Computed values

## HfTi$_{6}$N$_{7}$ (space group #139), +1% biaxial strain in the (001) plane
PET-OMat-S (machine-learned potential) results
mean atomic volume: 10.1 Å3/atom

## gamma-MgH$_{2}$, +2% biaxial strain in the (001) plane
TPSS results
hole conductivity effective mass (directional harmonic mean): 1.023 m0